Formula	Case	Method	Remark	Result
α-cristobalite SiO2(101) with a single-silanol density of 4.9 nm⁻²	band of the antisymmetric C-H stretch of CH3 bonded to C (the lower in wavenumber of 2 such; 2 modes per cell) at the reacting site after the step O-H* + Hf(MeCp)2Me(OMe) → O-Hf(MeCp)2(OMe)* + CH4, 1.6 nm² surface cell	GGA-PBEsol	not checked against measurements; the product may have lower forms; rough, from few k-points	absolute IR intensity A per cell (E ∥ surface, both directions summed) 5.4 km/mol
Si(001)-(2×1) surface covered with adsorbed hydrogen	band of the rock of SiH2 bonded to two Si (the lower in wavenumber of 2 such; one mode per cell) at the reacting site before the step H* + H* → H2(g) (with one atom from each of two neighbouring top atoms that aren't dimerised (SiH-H and SiH-H); each site atom also has an outer H), 2.4 nm² surface cell	GGA-PBEsol	not checked against measurements; less sure, as it couples to atoms that were held	per-cell infrared absorption intensity for light polarized normal to the surface 0.0 km/mol